Q: What does GGA-PBEsol give for a neutral Cu vacancy (5-fold site) in RuCu2O5 (C2/m) (32-atom cell)?
A: The density of electronic states g(E) within roughly 0.4 eV on either side of the Fermi level is 0.570 states/eV per atom.

Task: estimate the r²SCAN+rVV10+SOC result for triclinic SnPbCd2Br4I4 (P-1) (remark: doubtful: it includes the strain energy of another functional's geometry).
Answer: enthalpy of formation -1.01 eV/atom

Q: What does PET-OMat-S (machine-learned potential) give for hexagonal Mn7P4 (P-6m2)?
A: The c44 is 106.9 GPa, the Poisson's ratio (Hill) is 0.260, the longitudinal sound velocity vl (polycrystalline) is 6.534 km s⁻¹, the transverse sound velocity vt of the polycrystalline aggregate is 3.720 km s⁻¹ and the θD from the mean sound velocity is 538.9 K.

Task: estimate the r²SCAN+D3(BJ) result for Sb6S2Se2Te5 (C2/m).
Answer: average interlayer distance d 10.17 angstrom

Task: estimate the r²SCAN+D3(BJ)-ATM result for monoclinic Nb2WMo2S10 (Cm).
Answer: atomic volume 18.6 Å³ per atom

Q: What does GGA-PBEsol give for a neutral H-site vacancy (V_H) (site 2 of 3) in tetragonal RbKMg2H6 (P4/mmm) (supercell size: 40 atoms)?
A: The total spin moment ms of the cell is 1 Bohr magnetons and the largest local magnetic moment (spin contribution) is 0.027 Bohr magnetons.

Q: What does PBEsol+U+SOC give for Sc at the Pb position (Sc_Pb) in rutile PbO2 (1-in-8 replacement) (remark: doubtful)?
A: The total spin moment ms of the cell is 0.007 Bohr magnetons and the largest local magnetic moment (spin contribution) is 0.001 Bohr magnetons.

Task: estimate the MGGAC result for the (100) surface of RbKS (Pnma) (12.2 Å film).
Answer: EA 0.31 eV

Task: estimate the HSE06+D3(BJ) result for rhombohedral Te2Se (R3m) (remark: doubtful: it includes the strain energy of another functional's geometry).
Answer: enthalpy of formation 0.10 eV/atom

Task: estimate the r²SCAN+D3(BJ) result for monoclinic TaVMo2S6Se2 (Pm).
Answer: atomic volume 18.8 Å³ per atom

Task: estimate the GGA-PBEsol result for Ir substituting for W in wolframite-type MgWO4 (P2/c) (1 in 8).
Answer: substitution energy E_sub 7.18 eV

Q: What does GGA-PBEsol give for a neutral V vacancy (site 1 of 2) in V3W5 (P4/mmm) (32-atom cell)?
A: The density of electronic states g(E) within roughly 0.4 eV on either side of the Fermi level is 0.692 states/eV per atom.

Q: What does r²SCAN give for a neutral H interstitial in Pd2InO4 (I41/a) (28-atom cell)?
A: The density of electronic states g(E) within roughly 0.4 eV on either side of the Fermi level is 0.186 states/eV per atom.

Q: What does BLYP give for a (110) surface slab of Zr2TaFe (≈9-Å-thick layer) (remark: doubtful)?
A: The magnetization M is 0.08 μB per atom.

Q: What does r²SCAN give for orthorhombic Zr2RhCo (Cmcm)?
A: The atomic volume is 17.2 Å³ per atom.

Task: estimate the HISS result for orthorhombic ZrPtNi2Pd2 (Imm2).
Answer: atomic volume 14.3 Å³ per atom